Computed values

At the r²SCAN level, ZrO<sub>2</sub>:Ca (3.12 cat%) in the monoclinic P21/c phase with compensating V_O on 1.56% of sites (in-plane lattice fixed to the polar phase's (001) plane at -2% biaxial strain, most stable orientation of this phase, one Zr<sub>31</sub>CaO<sub>63</sub> special quasirandom structure) (remark: not checked against measurements) shows an energy relative to the polar orthorhombic Pca2_1 film of -32.6 meV per formula unit. At the RPBE ΔSCF on r²SCAN+rVV10 geometries level, a C atom (bonded to O and Co, and to Cu of the surface; one of 2 alike) of intact adsorbed CoCp(CO)2 on uncovered (111) face of copper (θ = 1.14 nm⁻²) (remark: not checked against measurements) shows a ΔBE(C 1s) vs. C bonded to O and Co in CpCo(CO)2(g), adsorbate-free work function added of -2.11 eV. According to r²SCAN, an O atom (bonded to 2 In and 2 Zn; 3.22 Å from the defect) at an O vacancy holding one H (charge -1; as H on metal; the missing O was bonded to 1 Ga and 2 Zn; nearest metals In at 1.6 Å, In at 1.8 Å, Zn at 1.9 Å, Zn at 3.5 Å and In at 3.6 Å) in amorphous In-Ga-Zn oxide (In:Ga:Zn = 5:1:3) (remark: such values missed their lab check; a learned potential made the glass; it may ionize in a larger cell; metals trap two of the electrons, and in HSE06 such forms are almost never as stable as charge +1) has a ¹⁷O quadrupolar coupling constant C_Q of 3.10 MHz and an EFG asymmetry parameter η of 0.54. At the r²SCAN-D4//ωB97X-D3(BJ) level, the gas-phase dissociative ionization e⁻ + Si(OH)(OMe)3 → Si(OMe)3 + OH⁺ + 2 e⁻ (remark: not checked against measurements) shows a 0 K thermochemical limit for the reaction of 18.62 eV. According to LAK ΔSCF on r²SCAN geometries, an O atom (of a hydroxyl; neighbours Zn at 1.98 Å (which has 5 O), Zn at 2.14 Å (5 O), In at 2.36 Å (6 O); H at 0.967 Å; 0.97 Å from the defect) at interstitial H (charge -1; as a hydroxyl; nearest metals Zn at 2.5 Å, Zn at 2.5 Å, Ga at 2.7 Å, In at 2.9 Å and Ga at 3.0 Å) in InGaZnO<sub>4</sub> in the amorphous state (remark: a learned potential made the glass; it may ionize in a larger cell; metals trap two of the electrons, and in HSE06 such forms are almost never as stable as charge +1; without the cell's charged background, about 0.2 eV higher per unit of positive charge) has an O 1s core-level binding energy shift relative to the O average in the defect-free film of 1.15 eV. According to HSE06 ΔSCF on r²SCAN+rVV10 geometries, a C atom (bonded to 3 H and Al; one of 3 alike) of intact adsorbed AlMe3 on α-quartz SiO<sub>2</sub>(0001) with a geminal silanol density of 9.7 nm⁻² (θ = 0.70 nm⁻²) (remark: not checked against measurements) has a C 1s binding energy shift relative to C bonded to 3 H and Al in gas-phase trimethylaluminum of -1.16 eV. According to ωB97M-V/SMD//B3LYP-D4, H<sub>3</sub>O⁺-assisted cleavage of the Zr–N bond in Zr(OH)<sub>3</sub>-NH<sub>2</sub> (a model cluster for the oxidized zirconium nitride surface) by HF in water (extra explicit H2O: 3, etchant: 1 mol/L, preassociated, pathway: metal binds incoming ligand first) (remark: this method missed its lab check; the change with temperature is unreliable; the metal has fewer neighbors than in many solids, so may react far more easily than its film; the metal may hold too few waters; ωB97M-V's barriers on metals are below measured ones) has a Gibbs free energy barrier at 80 °C (largest rise from the reactants or any preceding minimum) of 45.2 kJ/mol and a log10 of the pseudo-first-order Eyring rate constant per bond in s⁻¹ at 80 °C and 1 mol/L preassociated etchant of 6.2. According to r²SCAN+rVV10, wurtzite GaN with 41.7% Sc on the cation sublattice (fully relaxed, one Ga<sub>28</sub>Sc<sub>20</sub>N<sub>48</sub> SQS, uniform switching through the layered hexagonal (P6_3/mmc) structure) has a transition-state cell volume normalised by the number of cation sites of 23.78 Å3, a c/a ratio in the transition-state geometry of 1.294 and a computed band gap E<sub>g</sub> (at the transition state) of 2.09 eV. At the PBEsol level, Ta solute substituting for Ir at the 60° dislocation with Burgers vector 1/2⟨110⟩ in Ir (space group Fm-3m) (Burgers vector b = 1/2⟨110⟩, ξ = ⟨110⟩, glide on (111), linear defect density of 1 per 8.1 Å) shows a distance between Ta and its closest neighboring atom at the core of 2.63 Å, a net charge of Ta at the dislocation core from Löwdin population analysis of 0.16 e, a distance of the lowest-energy site from the dislocation core centre of 4.2 Å and a Voronoi excess volume of its most favourable core site before segregation of 8.2 %. According to r²SCAN on r²SCAN+rVV10 geometries, a surface N atom (bonded to H and Si, and to Si of the adsorbate; level with the adsorbate-free surface's top heavy atom) beside the adsorbed product of the step N-H* + N-Si(SiCl3)Cl2* → (N)2Si(SiCl3)Cl* + HCl (earlier: Si2Cl6 binds at N-H and loses Cl as HCl; SiCl3 = trichlorosilyl) on (0001)-oriented β-Si<sub>3</sub>N<sub>4</sub> with surface concentrations of 6.0 × 10¹⁴ NH<sub>2</sub>/cm² and 6.0 × 10¹⁴ NH/cm² (θ = 0.67 nm⁻²) (remark: the product may have lower forms) has an initial-state Bader charge of N (no core hole) of -1.96 e and a Bader charge on core-ionised N, counting the hole's positive charge of -1.56 e. At the r²SCAN with HSE06 band edges level, a nitrogen atom occupying an oxygen lattice site in cuprite (Cu<sub>2</sub>O) (remark: a further charge may be stable; this method missed its lab check) shows a maximum stable charge state, q<sub>max</sub> of 1 e and a lowest stable charge state of -1 e. According to PBEsol, Cu at the Mo(110)/α-quartz SiO<sub>2</sub>(0001) coincidence interface with O-terminated SiO<sub>2</sub> (A = 1.19 nm² per solute, coincidence lattice of 17:6 surface meshes, azimuthal rotation 4.7°, SiO<sub>2</sub> strained by -0.9% and -4.3%) (remark: not checked against measurements; an idealized interface, with no sites tried inside the SiO2; the partner has distorted) has a segregation energy at the preferred site with respect to the substitutional position in bulk Mo (negative = exothermic) of -1.41 eV. At the binary-encounter-Bethe (BEB) theory on Hartree-Fock orbitals with an ωB97M-V threshold level, gaseous GeClI2 (name: chlorodiiodogermyl radical) (remark: not checked against measurements) shows a total electron-impact ionization cross section Q<sub>ion</sub>(10 eV) of 0.185 Å², a total electron-impact ionization cross section Q<sub>ion</sub>(12 eV) of 1.28 Å², a total electron-impact ionization cross section Q<sub>ion</sub>(15 eV) of 4.15 Å², a total electron-impact ionization cross section Q<sub>ion</sub>(20 eV) of 8.43 Å², a total electron-impact ionization cross section Q<sub>ion</sub>(30 eV) of 13.3 Å² and a total electron-impact ionization cross section Q<sub>ion</sub>(50 eV) of 16.2 Å². According to r²SCAN+rVV10, the etch step (*Si)2(*SiCl)SiCl + H2O(g) → (*Si)2(*SiCl)Si(OH) + HCl(g) (H2O replacing Cl) on Si(100)-(2×1), with one Cl on each dimer atom (1.18 nm² cell) has a ZPE correction to the activation energy from the adsorbed state of -0.01 eV, a ZPE correction to the transition-state energy relative to the separated reactants of 0.06 eV, a ZPE correction to the reactant adsorption energy of 0.07 eV and a zero-point vibrational energy (ZPVE) correction to the reaction energy, with reactants and products at infinite separation of -0.07 eV. At the LAK with a full core hole on r²SCAN geometries level, an O atom (neighbours Ga at 1.85 Å (which has 4 O), Ga at 1.85 Å (4 O), Zn at 2.06 Å (4 O)) in non-crystalline In–Ga–Zn oxide with [In]:[Ga]:[Zn] = 1:3:2 (quenched structure 4, no defects, broadening of 1 eV, energy axis shifted so the ZnO peak matches experiment) (remark: not checked against measurements; a learned potential made the glass) shows an O K-edge absorption cross section at the 1st of 3 peaks of 1.02 Mb, an O K-edge XANES peak height (absolute cross section, 2nd of 3 peaks) of 1.02 Mb and an O K-edge absorption cross section at the 3rd of 3 peaks of 0.37 Mb. At the HSE06 on r²SCAN geometries level, the Al recoil in AlN (space group P6<sub>3</sub>mc) (wurtzite structure, bonded to 4 N, 192-atom cell at 0 K, kicked along [0.78 0.11 -0.89 -1], 52° from pointing at a bonded neighbour, on a line that passes 1.0 Å from the Al atom 4.2 Å ahead, one trajectory after a recoil of 42.8 eV) (remark: not checked against measurements) shows a max. PE over trajectory frames (perfect lattice taken as zero) of 32.72 eV. At the (RPA+rSE)@PBEsol//r²SCAN+rVV10 level, the reaction O(surface) + 2 HF(g) → 2 F(surface) + H2O(g) on fluorine-modified α-MoO<sub>3</sub>(010) (7.0 O/nm² of the bare surface replaced, each by 2 F) (1.29 nm² supercell) (remark: not checked against measurements; a rebuilt layer, which a real surface needn't reach; rSE may overbind here; the slab may be too thin) shows a mean reaction energy between zero coverage and this coverage of -0.50 eV. At the r²SCAN-D4//ωB97X-D3(BJ) level, gaseous TaEt⁻ (quartet, anion of: ethyltantalum) (remark: the doublet is spin-contaminated, so the true gap may differ much) shows a doublet–quartet electronic energy gap (E<sub>D</sub> − E<sub>Q</sub>) of 0.27 eV. At the PBEsol level, migration of the As<sub>N</sub>–V<sub>N</sub> pair in BN (space group F-43m) (path: the lowest for long-range travel, charge +1) (remark: not checked against measurements) shows a minimum eigenvalue of ΔP<sub>ij</sub> = P<sub>ij</sub>(saddle) − ⟨P<sub>ij</sub>(ground state)⟩, averaged over orientations, P being the elastic dipole tensor (positive for expansion) of -8.3 eV, a second-largest eigenvalue of the migration dipole tensor P<sub>sad</sub> − ⟨P<sub>gs</sub>⟩, ground state averaged over its orientations, positive sign for dilation of -0.5 eV and a largest principal value of the saddle-point elastic dipole tensor relative to the orientationally averaged ground-state dipole tensor (positive for lattice expansion) of 34.9 eV. At the ωB97M-V//ωB97X-D3(BJ) level, gaseous BCl(OH)2 (name: chlorodihydroxyborane) shows a Cl 3p weight in the hole orbital created by vertical ionization of 83 %, an O 2p weight in the hole orbital created by vertical ionization of 16 % and an RMS radius of the orbital vacated by vertical ionization of 1.5 Å. According to optB88-vdW on rev-vdW-DF2 geometries, an ordered monolayer of the phosphonic acid C18H39O3P (R-PO(OH)2 → RPO3H* + H*, R = octadecyl, H* on a surface anion) on bare rutile SnO2(110) (2.33 molecules per nm², 1 per cell) (remark: this kind of calculation missed its lab check; sensitive to the slab's thickness; such changes were mostly too negative; protons moved, so the layer isn't quite the equation's product) has a surface-dipole contribution to the work function change on coating (vacuum-level step, no band bending) of -1.21 eV. At the RPBE//r²SCAN+rVV10 level, the reaction Al(HCOO)2* + F* → Al vacancy + AlF(HCOO)2(g) at a top Al atom (originally bonded to 5 F) on AlF<sub>3</sub> (amorphous) (1.39 nm² supercell) (remark: not checked against measurements; a state may be metastable; one site of one small amorphous model) shows an etch product desorption energy of 2.05 eV. At the PBE0-D3(BJ)//ωB97X-D3(BJ) level, the gas-phase ion-pair formation e⁻ + Hf(CH2tBu)Cl3 → Hf(CH2tBu)Cl2⁺ (rearranged) + Cl⁻ + e⁻ (remark: not checked against measurements) shows a 0 K thermochemical limit for the reaction of 7.92 eV. At the r²SCAN + a Boltzmann-Landauer line model level, a polycrystalline bcc Mo interconnect line with a 1 nm nonconducting liner (trench aspect ratio (depth:width) of 2, 295 K, walls fully diffuse, grain size = linewidth) (remark: not checked against measurements; some of the line model's inputs missed their lab checks; the comparison may favor copper; the grain boundaries' resistance may not be converged) shows a ratio of its resistance to that of a Cu line with a 1 nm liner at 10 nm trench width of 2.33, a ratio of its resistance to that of a Cu line with a 1 nm liner at 20 nm trench width of 2.45 and a ratio of its resistance to that of a Cu line with a 1 nm liner at 50 nm trench width of 2.71.